UPbRb2Se4 (space group P2/m) / r2SCAN+rVV10 / energy of formation -1.37 eV/atom
Pd14MnNb (space group P4/mmm) / r2SCAN / energy of formation -0.24 eV/atom
ZnAu2Cu4 (space group I4/mmm) / r2SCAN / energy of formation -0.01 eV/atom
Au5Pd6Te (space group Immm) / r2SCAN / energy of formation -0.16 eV/atom
KCuAu2S2 (space group C2/m) / r2SCAN+rVV10 / energy of formation -0.50 eV/atom
Pd4TiHf (space group C2/m) / r2SCAN / energy of formation -0.72 eV/atom
Sr3In2F12 (space group P4/mbm) / r2SCAN / energy of formation -3.58 eV/atom
Ga2CoY8 (space group C2/m) / r2SCAN / energy of formation -0.25 eV/atom
HgFrF5 (space group Imma) / r2SCAN / energy of formation -1.65 eV/atom
Y5Sc4Mg (space group P2/m) / r2SCAN / energy of formation 0.03 eV/atom
SrGa4Sn2 (space group C2/c) / r2SCAN / energy of formation -0.22 eV/atom
Au6Ca2Ge3 (space group P-62m) / r2SCAN / energy of formation -0.45 eV/atom
Ir3V2MgSb3 (space group Cc) / r2SCAN / energy of formation -0.54 eV/atom
RuPdPt2 (space group R-3m) / r2SCAN / energy of formation 0.00 eV/atom
Np2ScCs3Te6 (space group C2/m) / r2SCAN+rVV10 / energy of formation -1.45 eV/atom
Ga3Mn (space group Pnma) / r2SCAN / energy of formation -0.08 eV/atom